Computed values

Measurements on CaSiF6 (tetragonal) find a formation enthalpy of -2824 kJ/mol (298.15 K). Calculations on CaSiF6 in R-3 with r2SCAN meta-GGA yield an E_form of -3.8 eV per atom.

With r2SCAN meta-GGA, we obtain for Pb3Sn(CO3)4 in R3m an E_form of -1.4 eV per atom.